Calculations on Pt2AgIn4 (R-3m) with PBEsol (remark: without LO-TO splitting) yield a highest phonon wavenumber at q = 0 (without LO–TO splitting) of 173 1/cm.

With PET-OMat-S (machine-learned potential), we obtain for Ga3In4P5As2 (R3m, #160) a lowest zone-center optical phonon frequency (negative if imaginary) of -82.03 1/cm.

Calculations on Pt2NdSiGe (I4mm, #107) (shear strain of +1.2% between the [001] and [100] directions) with PBEsol yield a spin polarization P close to the Fermi level of 49.99 %, a largest local spin magnetic moment μ_spin of 3.036 μ_B, an energy relative to the unstrained structure of 0.333 meV per atom and a shearing stress (τ) of 0.627 GPa.

With PBEsol, we obtain for CuNi5Sb2 (R-3m, #166) (R-3m ordering, 50% unlike pairs) an atomic volume of 13.2 Å^3/atom.

With HSE06, we obtain for TlK2PO4 (Imm2, #44) (biaxially strained by -0.75% in the (001) plane) a calculated band gap of 5.05 eV.

With PBEsol, we obtain for SrAg2Te2 (I4/mmm) a hole eff. mass (directional harmonic avg.) of 0.400 mₑ, a shear modulus (VRH average) of 15.65 GPa, an E_VRH of 42.51 GPa, a relative total energy (P-3m1 phase taken as zero) of 42.38 meV per atom and a Poisson's ratio (Voigt–Reuss–Hill average) of 0.358.

With r2SCAN, we obtain for ZrPb2O2Se2 (I4/mmm, #139) a hole eff. mass (directional harmonic avg.) of 0.281 mₑ.

With rev-vdW-DF2, we obtain for HfWS2Te2 (P-3m1, #164) (pressurized to 4.5 GPa) a DOS near EF (about ±0.4 eV) of 0.414 states/eV per atom.

Calculations on SnSeO (P3_1, #144) with r2SCAN yield a hole eff. mass (directional harmonic avg.) of 1.368 mₑ, a shear modulus (VRH average) of 10.85 GPa, an E_VRH of 28.06 GPa, a C11 of 30.51 GPa and a C12 of 15.89 GPa.

Calculations on Ti2Cu2WRu3 (P4mm) (on the lattice of Ta2Ti2WRu3) with PBEsol yield a calculated band gap of 0.00 eV.

With HSE06, we obtain for GaMnZr2Hf3Sb2 (Amm2, #38) (magnetic moments reversed on every other (001) plane) a DOS near EF (about ±0.4 eV) of 0.346 states/eV per atom, a largest local spin magnetic moment μ_spin of 4.469 μ_B and an energy referenced to the solution from a ferromagnetic initial guess of -8.60 meV per Mn atom.

Calculations on NiPtGeSi (Pm, #6) with SCAN yield a DOS near EF (about ±0.2 eV) of 0.259 states/eV per atom.

Calculations on NiPtBa2O6 (Fm-3m, #225) with PBEsol yield a crystal density of 8.144 g/cm3, an avg. NN distance rNN of 2.152 Å, a cell length a of 7.986 Å and a mean distance between the barium site and the 9 closest atoms of 2.823 Å.

With HSE06, we obtain for CaAgAsS4 (C2) a crystal density of 3.113 g/cm3, an avg. NN distance rNN of 2.305 Å, a cell length a of 9.248 Å, a lattice constant b of 25.37 Å, a c-axis length of 6.556 Å and a conventional-cell β of 133.1 °.

Calculations on CoPdHf (I4mm, #107) with r2SCAN+rVV10 yield a magnetization M of 0.41 Bohr magnetons per atom.

With r2SCAN, we obtain for GaNi4Mn4Nb4Si3 (P-43m, #215) a DOS near EF (about ±0.4 eV) of 0.540 states/eV per atom, a spin polarization P close to the Fermi level of 30.92 % and a largest local spin magnetic moment μ_spin of 0.932 μ_B.

With PBEsol, we obtain for Al2In3P5 (C2/m, #12) a DOS near EF (about ±0.2 eV) of 0.437 states/eV per atom.

With PBEsol, we obtain for UCs2I6 (Fm-3m, #225) a magnetization M of 0.22 Bohr magnetons per atom.

Calculations on BrI (Cmcm, #63) (biaxially strained by -1% in the (001) plane) with HSE06+D3 yield an electron effective mass of 0.73 mₑ.

With r2SCAN+rVV10, we obtain for Ti3Cu (Pm-3m) a DOS near EF (about ±0.2 eV) of 1.596 states/eV per atom and a mean Fermi velocity ⟨vF⟩ of 1.623 10⁵ m/s.

Calculations on FePt3Ni8 (P2/m) (+3% biaxial strain in the (100) plane) with BEEF-vdW yield a magnetization M of 0.76 Bohr magnetons per atom.

With r2SCAN, we obtain for Pb2Be2SSe3 (P3m1, #156) a formation energy from the elements of -0.61 eV/atom.

With PBEsol, we obtain for SnNa2BrI3 (I4mm, #107) (pressurized to 6 GPa) (remark: doubtful: the k-mesh, or the interpolation on it, may be too coarse) a hole eff. mass (directional harmonic avg.) of 0.138 mₑ.

Calculations on PtPd2Tl (P4/mmm) (+1.6% biaxial strain in the (001) plane, other dimensions held) with PBEsol yield a calculated band gap of 0.00 eV.